wurtzite aluminum nitride in P6<sub>3</sub>mc, B-Sc pair (B<sub>Al</sub>–Sc<sub>Al</sub>), charge -1, spin 1/2, about C1 symmetry, nucleus: Sc with 5 N at 2.08 to 2.86 Å, part of the defect and with the most spin | DD-PBE0 on HSE06 geometries | N↑ − N↓ in the atom's Voronoi cell 0.342 electrons
single tin atom on the (0001) face of titanium | transition-state theory on PBEsol (remark: the same calculation in r2SCAN+rVV10 missed its lab check on barriers; the program warned about an electronic state; only a scale, as the barrier is under 3 kT) | hopping rate per path in the easiest direction at 25 °C 9e+11 s⁻¹ | hopping rate per path in the easiest direction at 100 °C 1e+12 s⁻¹ | hopping rate per path in the easiest direction at 250 °C 1.2e+12 s⁻¹ | hopping rate per path in the easiest direction at 400 °C 1.3e+12 s⁻¹
a-In-Zn-O (cation ratio In:Zn = 1:3), Zn atom (bonded to 4 O and 1 H; to 4 O without the defect; 1.71 Å from the defect) at an O vacancy with one H 2.1 Å away (charge -1; as H on metal; the missing O was bonded to 2 In and 2 Zn; the metals nearest to the vacant site are Zn at 1.7 Å, In at 2.0 Å, Zn at 2.3 Å, In at 2.6 Å and Zn at 2.6 Å) | HSE06 on r2SCAN geometries (remark: such values missed their lab check; a learned potential made the glass; it may ionize in a larger cell; metals trap two of the electrons, and in HSE06 such forms are almost never as stable as charge +1) | C_Q (e²qQ/h) of ⁶⁷Zn 26.3 MHz
(-111)-oriented monoclinic HfO<sub>2</sub> after surface hydroxylation (2.3 × 10¹⁴ terminal and 2.3 × 10¹⁴ bridging OH groups/cm²), C atom (bonded to 2 H and 2 C; one of 2 alike) of intact adsorbed BuNH2, areal coverage of 0.76 per square nanometer | PBEsol ΔSCF on r2SCAN+rVV10 geometries (remark: not checked against measurements) | core-level C 1s binding-energy shift (relative to C bonded to 2 H and 2 C in gaseous BuNH2, a mean over 2 such atoms) -0.35 eV
cluster of 2 Zn atoms on Cu(111), adsorbed without reacting with the surface | RPBE (remark: the same calculation in r2SCAN+rVV10 missed its lab check) | energy change on going from the flat-lying to the heaped or upright form 0.38 eV
β-gallium oxide in C2/m, Re replacing Ga, charge +3, spin 1/2, on the Ga site with 6 O at a mean 2.00 Å, about Cs symmetry, nucleus: Ga with 4 O at 1.81 to 1.94 Å, 3.53 Å from the atom with the most spin, mean of 2 alike | DD-PBE0 on HSE06 geometries | ⁶⁹Ga quadrupole coupling constant 32.6 MHz | N↑ − N↓ in the atom's Voronoi cell 0.001 electrons
CH<sub>3</sub>NHCH<sub>2</sub>(a) → CH<sub>3</sub>NHCH(a) + H(a) on CoSi<sub>2</sub>(110)-Co/Si | optB88-vdW//rev-vdW-DF2 (remark: not checked against measurements) | reaction energy with each species adsorbed separately 0.44 eV
C-type yttrium oxide, F-Hf pair (F<sub>O</sub>–Hf<sub>Y</sub>), charge 0, on the Y site with 6 O at 2.25 to 2.33 Å, atom: Hf with 5 O at 2.07 to 2.23 Å, part of the defect | r2SCAN ΔSCF (remark: such values missed their lab check, which had only other elements; the frozen core may make Hf's shifts 10 to 20% too large) | Hf 4f core-level shift with respect to Hf_Y in the +1 charge state -1.05 eV | initial-state Hf 4f binding-energy shift with respect to the Hf_Y defect with charge +1 -0.50 eV | core-hole screening contribution to the Hf 4f binding-energy shift with respect to substitutional Hf_Y with charge +1 -0.55 eV
GaN (P63mc) with Hg on 2.78% of the Ga sites (1.2×10²¹ cm⁻³), periodic array of neutral dopants, at the undoped r2SCAN lattice, site symmetry 3m | DFT (r2SCAN) (remark: not checked against measurements) | mean nearest-neighbour distance of mercury 2.206 Å | shortest nearest-neighbour bond length at the mercury atom 2.174 Å | longest bond distance from Hg to its first coordination shell 2.216 Å | Hg off-center displacement 0.08 Å | magnetic moment per dopant atom 0.99 μB | mean nearest-neighbour distance at the substitution site in the pristine host 1.948 Å
atomic Mo adsorbed on Si-terminated Mo<sub>3</sub>Si(110) precovered with 17.7 Si per nm², A = 1.35 nm² | rev-vdW-DF2 (remark: the surface itself rearranges; an adsorbed state may be short-lived; the search may have missed a lower arrangement of the layer) | smallest bond length between Mo of the adsorbate and Si of the surface 2.39 Å | shortest bond from adsorbate Mo to surface Mo 3.28 Å
SF<sub>6</sub> adsorbate on the clean (111) surface of nickel, coverage 1.20 per nm², reacted: split into SF3 (on Ni) and 3 × F (on Ni), 3 S-F bonds opened | r2SCAN+rVV10 (remark: this method missed its lab check; other products may be lower) | adsorption energy with surface reaction, referenced to the gas-phase molecule (exothermic negative) -3.65 eV
a-In-Ga-O (cation ratio In:Ga = 3:1), In atom (bonded to 5 O; 3.41 Å from the defect) at interstitial H (charge -1; as H on metal; nearest metals In at 1.8 Å, In at 1.9 Å, Ga at 2.8 Å, In at 3.1 Å and In at 3.4 Å) | DFT (r2SCAN) (remark: such values missed their lab check, which had only other elements; a learned potential made the glass; usually not the lowest form at this charge; the sign means little, as η is near 1) | indium-115 quadrupolar coupling C_Q -237 MHz | asymmetry parameter of the nuclear quadrupole interaction 0.92
the gas-phase dissociative electron attachment e⁻ + TaCl2Br3 → TaCl2Br2 + Br⁻ | CCSD(T)//ωB97X-D3(BJ) (remark: not checked against measurements) | thermochemical threshold at 0 K -0.41 eV
theta-alumina in C2/m, Ga-Mg pair (Ga<sub>Al</sub>–Mg<sub>Al</sub>), 0 charge state, spin-1/2, at Al sites with 4 and 6 O neighbors at average distances of 1.77 and 1.93 Å respectively, near-C1 symmetry | PBEsol on HSE06 geometries (remark: HSE06, which gave the structure, may spread the hole too far) | total spin-up minus spin-down population of the Al atoms -0.01 electrons | total spin-up minus spin-down population of the Ga atoms 0.00 electrons | total spin-up minus spin-down population of the Mg atoms 0.00 electrons | total spin-up minus spin-down population of the O atoms 1.01 electrons
antiferrodistortive strontium titanate, Ir replacing Ti, spin magnetic moments of 1 and 0 μB in charge states 0 and -1, respectively | HISS + one-dimensional multiphonon theory with HSE06 coupling (remark: depends on the cell's size; may include a distortion of the host itself; such values missed their lab check badly, and real capture can be far faster) | direct multiphonon-emission cross section for conduction-band electron capture at 300 K, q = 0 4.8e-17 cm²
V_N defect in the interface region of Al<sub>2</sub>O<sub>3</sub> on Al<sub>0.25</sub>Ga<sub>0.75</sub>N(0001), 0.9 Å deep in Al<sub>0.25</sub>Ga<sub>0.75</sub>N from interface 2, the N-polar (000-1) face of Al<sub>0.25</sub>Ga<sub>0.75</sub>N in contact with Al<sub>2</sub>O<sub>3</sub>, coordinated by 1 Al and 3 Ga | DFT (r2SCAN) (remark: one site in one model; the defect moves or rebonds away from this site; includes a wider rearrangement of the stack; not converged with the cell's size; the same calculation in HSE06 missed its lab check) | thermodynamic charge-state transition energy (+3/+1) from the valence band top of Al<sub>0.25</sub>Ga<sub>0.75</sub>N 0.58 eV
OH-bearing amorphous InGaZnO<sub>4</sub> in reconstructed form, with HF added at 5.2 per nm², recoil ejection of Zn(OH2) from the surface, outward-normal kick to Zn(OH<sub>2</sub>) (2× Zn-O, 2× Zn-F surface bonds, Zn at −2.09 Å relative to the highest atom), 1.16 nm² cell area, 0 K, one trajectory, 14.45 eV recoil, fragment comprising the kicked atoms and ligands that remained bound to them, less any that dissociated | r2SCAN molecular dynamics (remark: may be off, as the trajectory didn't conserve energy well; a learned potential made the glass) | upward displacement of the departing fragment at t = 94.3 fs 3.51 Å | upward displacement of the departing fragment at t = 126.86 fs 4.01 Å | upward displacement of the departing fragment at t = 177.81 fs 4.51 Å | upward displacement of the departing fragment at t = 235.62 fs 5.00 Å
titanium nitride (TiN) in Fm-3m, ordered alloy with F substituting for 1 of 8 N atoms, neutral Ti8N7F cell of symmetry Fm-3m, in tension along [100], other stresses relaxed | DFT (r2SCAN) | true tensile stress at 1% strain 4.43 GPa | true tensile stress at 2.5% strain 10.1 GPa | true tensile stress at 5% strain 17.4 GPa | true tensile stress at 7.5% strain 22.6 GPa | true tensile stress at 10% strain 25.6 GPa | true tensile stress at 12.5% strain 26.3 GPa
free-standing (110) film of 10 cation layers cut from zinc blende (F-43m) ZnO, Miller indices referred to a 4.5 × 4.5 × 4.5 Å cell, 2×2 surface cell, 3 H<sub>2</sub>O adsorbed per 58 Å² cell on each surface | r2SCAN on r2SCAN+rVV10 geometries (remark: not checked against measurements; sensitive to the arrangement of H) | abs(E<sub>vac</sub>(top face) − E<sub>vac</sub>(bottom face)) 0.00 eV
a 3-atom Mg cluster on Si(100)-(2×1), with one H on each dimer atom, lowest form found, unreacted with the surface | rev-vdW-DF2 (remark: the same calculation in r2SCAN+rVV10 missed its lab check; the intact adatom is only metastable) | binding energy per atom relative to isolated adatoms (positive = bound) 0.15 eV | detachment energy of one atom to an isolated adatom 0.26 eV
monolayer NbOClI in the NbOI<sub>2</sub> structure, Cl on the upper side and I on the lower side, relaxed from a polar initial structure | DFT (PBEsol) (remark: not checked against measurements) | periodicity along the metal-oxygen chain axis 3.862 Å | lattice constant along the direction of the halogen bridges 7.110 Å | thickness between the outermost atomic planes 4.20 Å | metal dimerisation, long minus short metal-metal distance across the halogen bridges 1.056 Å | in-plane dipole moment per unit area (2D polarization) 101 pC/m | electrostatic potential difference (top vacuum minus bottom vacuum) -1.001 V
surface reaction MoO<sub>2</sub>Cl<sub>2</sub>_ads → MoOCl<sub>2</sub>_ads + O_ads on Mo(110) with 14.3 × 10¹⁴ cm⁻² of preadsorbed Al, A = 1.12 nm² | rev-vdW-DF2 | molybdenum-oxygen distance in the activated complex (bond being broken) 2.86 Å | modulus of the imaginary harmonic frequency of the transition structure on a rigid slab 76 cm⁻¹ | Bader charge on the adsorbate in the transition state (net) -4.33 e | ZPE correction to the forward barrier -0.02 eV
indium oxide (In<sub>2</sub>O<sub>3</sub>) in Ia-3, bixbyite structure, shear on (011) along [1-11], other stress components relaxed | DFT (r2SCAN) | elastic strain energy per atom at a shear strain of 21% 110.5 meV per atom | elastic strain energy per atom at a shear strain of 24.5% 146.0 meV per atom | elastic strain energy per atom at a shear strain of 28% 181.4 meV per atom
Y/Nb co-doped tetragonal HfO<sub>2</sub> (P42/nmc) with 6.25% Y and 6.25% Nb on the cation sites, epitaxial constraint: polar phase (001), biaxial strain 0%, orientation of lowest energy for this phase, 1 SQS, Hf<sub>28</sub>Y<sub>2</sub>Nb<sub>2</sub>O<sub>64</sub> | DFT (LDA) (remark: the same calculation in r2SCAN+rVV10 missed its lab check) | energy relative to the polar orthorhombic Pca2_1 film 52.9 meV per formula unit
O vacancy that has trapped two H in amorphous In–Ga–Zn oxide of composition In:Ga:Zn = 3:1:2, averaged across sites | hybrid DFT (HSE06) (remark: a learned potential made the glass; not checked against measurements) | lowest E<sub>m</sub> for one H jump from metal to metal, charge 0 0.62 eV
asymmetric-dimer Si<sub>0.5</sub>Ge<sub>0.5</sub>(100)-p(2×2) dosed from the pristine state to 13.1 adsorbed O per nm², reaction 1/2 O2(g) → O(surface), cell area 1.23 nm² | RPBE//r2SCAN+rVV10 (remark: r2SCAN+rVV10 missed its lab check on metals; a rebuilt layer, which a real surface needn't reach; one random arrangement of the alloy) | average ΔE of reaction over the coverage range from zero to the present coverage -3.57 eV | mean reaction energy between 9.8 nm⁻² and this coverage -3.62 eV
clean m-ZrO<sub>2</sub>(-111), O atom (bonded to C, and to Zr of the surface; O-C 1.29 Å, O-surface Zr 2.16 Å) of intact adsorbed CoCp(CO)2, areal coverage of 0.75 per square nanometer | HSE06 ΔSCF on r2SCAN+rVV10 geometries (remark: its lab check passed, but had no case like this; less sure, as electrons probably drifted into a level that the hole pulls down) | O 1s binding energy (referenced to the vacuum level of the adsorbate-free surface, calibrated to one measured line) 536.04 eV | ΔBE(O 1s) vs. the substrate peak 0.86 eV
magnesium oxide (MgO) in Fm-3m, Au replacing Mg, charge +2, spin 1/2, about D4h symmetry, nucleus: Au with 6 O at 2.02 to 2.21 Å, part of the defect and with the most spin | hybrid DFT (HSE06) | N↑ − N↓ in the atom's Voronoi cell 0.383 electrons | N<sub>s</sub>↑ − N<sub>s</sub>↓ in the atom's PAW sphere -0.003 electrons | PAW-sphere p spin population of the atom -0.014 electrons | d-projected spin magnetization within the atom's PAW sphere 0.389 electrons
interstitial H near the interface of SiO2 on the polar faces of Al0.25Ga0.75N, 0.0 Å into the amorphous SiO2 from interface 2, the N face, (000-1), of Al0.25Ga0.75N against SiO2, bonded to 1 O at charge +1, bonded to 1 N at charge -1 | HISS (remark: one site in one model; the H stays a proton, with its electrons on the stack's own atoms; its depth differs with its charge; the same calculation in HSE06 missed its lab check) | thermodynamic charge-state transition energy (+1/-1) from the valence band top of Al<sub>0.25</sub>Ga<sub>0.75</sub>N 3.57 eV
the gas-phase dissociation MgH(NEt2)⁻ → MgH⁻ + NEt2 | ωB97M-V//ωB97X-D3(BJ) (remark: not checked against measurements; the ion is at best metastable) | E<sub>diss</sub> at 0 K 2.22 eV
gaseous TaCl2Br2, name: dibromodichlorotantalum | binary-encounter-Bethe (BEB) theory on G0W0 levels//ωB97X-D3(BJ) (remark: not checked against measurements) | total EI cross section (50 eV) 19.4 Å² | total EI cross section (70 eV) 19.8 Å² | total EI cross section (100 eV) 18.7 Å² | total EI cross section (200 eV) 14.2 Å² | total EI cross section (500 eV) 8.08 Å² | total EI cross section (1000 eV) 4.83 Å²
C-type scandium oxide, diffusion of interstitial Ag, path: the lowest for long-range travel, charge +1 | DFT (r2SCAN) (remark: a rival form or path lies close; not checked against measurements) | lowest principal value of the migration dipole tensor, P<sub>saddle</sub> − ⟨P<sub>ground</sub>⟩ with the ground state averaged over its orientations (positive when it dilates the lattice) -1.3 eV | middle eigenvalue of ΔP = P<sub>saddle</sub> − ⟨P<sub>ground</sub> state⟩, with ⟨ ⟩ the average over orientations (positive for lattice expansion) 5.7 eV | largest principal value of the saddle-point elastic dipole tensor relative to the orientationally averaged ground-state dipole tensor (positive for lattice expansion) 8.7 eV